First-principles data

compound & space group & system & functional & remark & result \\
\hline
ordered Hf0.5Zr0.5O2 & #7 & defect pair of a Ga dopant on a Hf site and an Y dopant on a Zr site, polar orthorhombic phase, Hf and Zr in alternate (001) planes, charge 0 & DFT-r2SCAN & such values missed their lab check & O 1s XPS binding energy shift from the pristine host (initial-state approximation, one atom 4.0 Å away from the defect center) -0.17 eV \\
4H-SiC & P63mc & vanadium (V, which isn't a vacancy) on Si's site next to a vacancy of Si, 4H polytype, charge -1, spin 1, on the hexagonal site of Si and the quasi-cubic site of Si, about Cs symmetry, nucleus: C with 1 V at 1.77 Å and 2 Si at 1.84 Å, 3.41 Å from the atom with the most spin & DD-PBE0 on HSE06 geometries & - & isotropic HFCC for ¹³C 3.00 MHz; anisotropic ¹³C HFC A_aniso (A∥ = A_iso + 2A_aniso) 2.29 MHz; Voronoi atomic spin population ρ 0.050 electrons \\
alpha-Al2O3 & R-3c & La on Al's site next to a vacancy of O, net spin 0 μB at charge +2 and 1 μB at charge +1, in a metastable form at charge +1 & DD-r2SCAN & such barriers missed their lab check, and real ones can be far lower & classical electron-capture energy barrier from the crossing of the configuration-coordinate curves, initial charge +2 2.11 eV; activation barrier for capture of an electron at charge +2, Marcus model 1.75 eV; Marcus activation energy for hole capture by the defect in charge state +1 2.44 eV \\
WC (tungsten carbide) & #187 & Bi diffusion via vacancies, on C's site, paired with a vacancy of C & DFT-r2SCAN & this method missed its lab check & diffusion activation energy at constant vacancy concentration 3.98 eV \\
monoclinic HfO2 & P21/c & Ca on Hf's site next to Si on Hf's site, charge -1, spin 1/2, about C1 symmetry, nucleus: Hf with 7 O at 2.05 to 2.23 Å, 3.1 Å from the atom with the most spin & r2SCAN on HSE06 geometries & this charge is never the stable one; the isotropic part lacks core polarization & Hf-177 isotropic HFCC -9.78 MHz; axial part (A∥ − A_iso)/2 of the ¹⁷⁷Hf hyperfine tensor -0.47 MHz \\
germanium-I & - & Sb-vacancy complex, in its lowest form at each charge & DD-r2SCAN & the spin is unsure & P_min (q = -1, EF at VBM), lowest principal value of the elastic dipole tensor Pij (P > 0 for expansion) -5.9 eV; intermediate principal value of the elastic dipole tensor (positive = expansive) for charge state -1, Fermi level at the VBM -5.9 eV; most positive principal value of the elastic dipole tensor for charge state -1, Fermi level pinned at the VBM (positive for an expansive defect) 0.7 eV \\
the reaction SiF2N(CH3)2* → N(CH3)2* + SiF2* on Co/Si-terminated CoSi2(110) & - & - & harmonic transition-state theory on r2SCAN+rVV10//rev-vdW-DF2 & the same calculation in rev-vdW-DF2 missed its lab check on barriers; the saddle has no imaginary mode on a rigid slab & log10 of the forward rate coefficient in s⁻¹ at 200 °C 5.1; log10 of the forward rate coefficient in s⁻¹ at 300 °C 6.5; log10 of the forward rate coefficient in s⁻¹ at 400 °C 7.6; log10 of the reverse rate coefficient in s⁻¹ per surface site at 300 °C, for unit coverages of the reacting species 6.7 \\
non-crystalline In–Ga–Zn oxide with [In]:[Ga]:[Zn] = 5:1:6 & - & O atom (bonded to 2 In and 2 Zn at 1.94 to 2.21 Å), defect-free, quenched sample 5 & r2SCAN with semicore states & such values missed their lab check; a learned potential made the glass & ¹⁷O quadrupole coupling constant (C_Q) 1.92 MHz \\
indium gallium oxide (amorphous, 2 In per 1 Ga) & - & O atom (bonded to 4 In; 2.80 Å from the defect) at interstitial H (charge -1; as a hydroxyl; nearest metals Ga at 2.5 Å, In at 2.6 Å, In at 2.7 Å, Ga at 2.8 Å and In at 3.5 Å) & HSE06 on r2SCAN geometries & such values missed their lab check; a learned potential made the glass; it may ionize in a larger cell; metals trap two of the electrons, and in HSE06 such forms are almost never as stable as charge +1 & ¹⁷O quadrupole coupling constant (C_Q) 3.74 MHz \\
adsorbate-free InN(10-10) & - & neutral Sc atom on In's site, 1.61 nm² cell & RPBE//r2SCAN+rVV10 & r2SCAN+rVV10 missed its lab check & total-energy difference E_surface layer − E_6th layer 0.09 eV; 6th-to-2nd-layer segregation energy, negative when segregation is favoured -0.09 eV; energy change on moving the atom from the sixth layer to the third layer 0.04 eV; energy change on moving the atom from the sixth to the fourth layer 0.01 eV \\
substitutional tantalum on the tungsten sublattice of an unsupported 2H-WSe2 monolayer at 4% tensile biaxial strain & - & - & r2SCAN+rVV10+SOC & a carrier spreads over the cell; such values missed their lab check & charge-state transition level (0/−) referenced to the VBM 0.38 eV; charge-state transition level (0/−) under the CBM 0.58 eV; absolute (0/-1) transition level (vacuum level = 0) -4.88 eV \\
amorphous In-Ga oxide (In:Ga = 1:2) & - & Ga atom (bonded to 4 O; to 5 O without the defect; 2.13 Å from the defect) at an O vacancy (charge +2; the missing O was bonded to 3 Ga; nearest metals Ga at 2.0 Å, Ga at 2.1 Å, Ga at 2.2 Å, In at 3.2 Å and Ga at 3.7 Å) & LAK on r2SCAN geometries & such values missed their lab check; a learned potential made the glass; includes a lasting rearrangement of the glass & ⁷¹Ga NMR quadrupolar coupling parameter C_Q -19.3 MHz \\
amorphous In-Ga-Zn oxide (In:Ga:Zn = 1:2:1) & - & Ga atom (bonded to 4 O at 1.82 to 1.87 Å), defect-free, quenched sample 5 & r2SCAN with semicore states & such values missed their lab check; a learned potential made the glass & ⁷¹Ga NMR quadrupolar coupling parameter C_Q 18.4 MHz \\
MgF2(110) & - & reaction Mg(OCH3)2* → Mg vacancy + Mg(OCH3)2(g) at a top Mg atom (originally bonded to 5 F), 1.58 nm² cell & HSE06-D3(BJ)//r2SCAN+rVV10 & not checked against measurements; a state may be metastable & energy change on desorption of the etch product 6.02 eV \\
RuSi (ruthenium monosilicide) & #221 & in hydrostatic tension & DFT-r2SCAN & past the first instability in r2SCAN & strain energy at 18% mean linear strain 1657.3 meV/atom \\
gaseous SbCl3(NHMe2) & - & name: trichloro(dimethylamine)antimony & r2SCAN-D4//ωB97X-D3(BJ) & not checked against measurements & IE_v 8.89 eV; adiabatic ionisation potential (AIP) for forming the cation as weakly bound fragments 7.92 eV; electron affinity (vertical) 0.18 eV; AEA 1.66 eV; negative-ion vertical detachment energy 3.24 eV \\
gaseous Zn3(C5H12N3)3(Et)3 (C5H12N3 has SMILES CN(C)C(=[N-])N(C)C) & - & from the crystal with space group P-1, 2 formula units per primitive cell & rev-vdW-DF2 & - & total dipole moment 3.47 D; average zinc–nitrogen bond length 1.996 Å; average zinc–carbon bond length 1.978 Å \\
atomic F on the stepped Rh(211) surface & - & 1.4 F atoms/nm², most stable site & rev-vdW-DF2 & - & h_F above the clean-surface top atomic plane 1.60 Å; shortest d(F–Rh) 2.10 Å; net Bader charge of F -0.60 e \\
AlSb (space group F-43m) doped with 5.4×10²⁰ cm⁻³ S occupying 3.12% of the Sb sublattice & - & periodic array of neutral dopants, at the undoped r2SCAN+rVV10 lattice, no spin-orbit coupling & TASK on r2SCAN geometries & not checked against measurements; its carriers are neither clearly free nor bound & valence-band shift ΔEv relative to the undoped crystal, aligned at the host cores -0.053 eV; Bloch spectral weight of the VB edge 95 %; fraction of the valence band edge state on sulfur 0.6 % \\
ordered GeSe0.25S0.75 & #2 & P at an interstitial site, an ordered alloy & DFT-HSE06 & a lower state may be missing; a further charge may be stable; this method missed its lab check & q_min (lowest stable charge state) -1 e \\
O_i in a-In-Zn-O (In:Zn = 1:1) & - & at a site where it rests at charge 0 as a peroxide ion, with O bonded to Zn at 1.99 Å, Zn at 2.16 Å, In at 2.21 Å, and O bonded to Zn at 2.12 Å, Zn at 2.19 Å, In at 2.30 Å & DFT-HSE06 & a learned potential made the glass; not checked against measurements, and a related check on crystals missed; a single hole may be bound too weakly; one site in one model; includes a lasting rearrangement of the glass & effective U of the defect -0.70 eV \\
non-crystalline In–Ga–Zn oxide with [In]:[Ga]:[Zn] = 10:1:1 & - & O atom (bonded to 3 In; 2.81 Å from the defect) at an O vacancy holding one H (charge -1; as H on metal; the missing O was bonded to 3 In; nearest metals In at 1.8 Å, In at 2.2 Å, In at 2.2 Å, In at 2.9 Å and In at 3.6 Å) & LAK on r2SCAN geometries & such values missed their lab check; a learned potential made the glass; it may ionize in a larger cell; metals trap two of the electrons, and in HSE06 such forms are almost never as stable as charge +1 & ¹⁷O quadrupole coupling constant (C_Q) 5.55 MHz \\
non-crystalline ZrSiO4 & - & one H2O molecule, at one cell's lowest site, centred 2.39 Å from the nearest atom of the undisturbed glass, closest contact H to O 2.00 Å, at rest & r2SCAN+rVV10 & a learned potential made the glass; bonds of the glass change; for the intact gas, which may also react with the glass & QTAIM charge of the molecule 0.05 e; bond length (maximum over the molecule's bonds) 0.977 Å; largest single-atom displacement of the glass network 0.46 Å; glass strain energy 0.56 eV \\
gaseous CF3C(O)CHC(CF3)OSiH2SiH3 & - & - & ωB97X-D3(BJ) & - & permanent dipole moment 0.72 D \\
bare Ta(110) & - & Cl atom (bonded to 3 Ta of the surface) of the adsorbed product of the step SiH2Cl2 → SiH2Cl* + Cl*, coverage 0.81 per nm² & r2SCAN on r2SCAN+rVV10 geometries & the product may have lower forms & initial-state Bader charge of Cl (no core hole) -0.72 e; Bader charge of Cl with the core hole (hole charge included) -0.16 e; Bader electrons gained by the adsorbate upon core-hole creation (overestimates the charge transfer) 0.48 \\
hydroxylated α-cristobalite SiO2(101) (single silanols, 4.9 OH/nm²) & - & band of the Hf-O stretch of OH bonded to Hf (mixed with the bend of OH bonded to Hf; the 3rd highest in wavenumber of 3 such; 2 modes per cell) at the reacting site before the step Hf-O-H* + InMe3 → Hf-O-InMe2* + CH4 (earlier: HfCl4 binds at O-H and loses Cl as HCl, then H2O replaces the grafted group's Cl with OH, releasing HCl (three times)), 1.6 nm² cell & rev-vdW-DF2 & such values missed their lab check in r2SCAN+rVV10 & harmonic vibrational frequency (intensity-weighted average) 531 cm^-1 \\
heavily sulfur-doped BP (F-43m, 2.7×10²¹ dopant atoms/cm³ on 6.25% of the phosphorus sites) & - & periodic array of neutral dopants, at the undoped r2SCAN lattice, no spin-orbit coupling & HSE06 on r2SCAN geometries & not checked against measurements & EF − EC (rigid-band approximation, undoped host at the same electron concentration) 0.476 eV; rigid-band density of states at the Fermi level of the undoped host at the same electron concentration 9.5e+21 per eV per cm³ \\
ZrSi2 (zirconium disilicide) & #63 & Cd dopant on a Si site, the lowest of the inequivalent sites & DFT-r2SCAN & - & Cd Bader charge -0.22 e; local magnetic moment on Cd 0 Bohr magnetons; Ω_rel 6.5 Å3; shortest Cd-Si interatomic distance 2.67 Å; shortest Cd-Zr interatomic distance 2.92 Å \\
indium zinc oxide (amorphous, 1 In per 2 Zn) & - & O atom (bonded to 4 Zn; 3.85 Å from the defect) at interstitial H (charge -1; as a hydroxyl; nearest metals Zn at 2.2 Å, Zn at 2.4 Å, Zn at 2.5 Å, Zn at 2.5 Å and Zn at 2.6 Å) & LAK on r2SCAN geometries & such values missed their lab check; a learned potential made the glass; it may ionize in a larger cell; metals trap two of the electrons, and in HSE06 such forms are almost never as stable as charge +1; includes a lasting rearrangement of the glass & ¹⁷O quadrupole coupling constant (C_Q) 1.70 MHz \\
gallium zinc oxide (amorphous, 1 Ga per 1 Zn) & - & Ga atom (bonded to 4 O; 3.55 Å from the defect) at an O vacancy holding one H (charge -1; as H on metal; the missing O was bonded to 2 Ga and 1 Zn; nearest metals Ga at 1.7 Å, Ga at 2.0 Å, Zn at 2.2 Å, Ga at 3.6 Å and Ga at 3.6 Å) & LAK on r2SCAN geometries & such values missed their lab check; a learned potential made the glass; metals trap two of the electrons & ⁷¹Ga NMR quadrupolar coupling parameter C_Q -21.7 MHz \\
non-crystalline In–Ga–Zn oxide with [In]:[Ga]:[Zn] = 2:1:2 & - & O atom (of a hydroxyl; neighbours Zn at 2.07 Å (which has 4 O), In at 2.13 Å (6 O), In at 2.19 Å (5 O); H at 0.998 Å; 1.0 Å from the defect) at interstitial H (charge +1; as a hydroxyl; nearest metals Zn at 2.4 Å, Zn at 2.4 Å, In at 2.5 Å, In at 2.6 Å and Ga at 2.7 Å), 1 eV broadening, energy scale calibrated to ZnO's measured peak & r2SCAN with a full core hole & not checked against measurements; a learned potential made the glass & cross section at the 1st of 3 maxima in the O K-edge NEXAFS spectrum 0.91 Mb; σ_peak (O K-edge, 2nd of 3 peaks) 1.67 Mb; O K-edge XAS peak height (absolute cross section, 3rd of 3 peaks) 0.35 Mb \\
MoN (molybdenum mononitride) & #62 & Y diffusion via vacancies, on Mo's site, paired with a vacancy of Mo, axes b < c < a & DFT-r2SCAN & not checked against measurements; the perfect host can distort, which makes this less sure; a structure wasn't relaxed in its final electronic state & binding energy of the solute–vacancy pair (positive values mean binding) 1.02 eV \\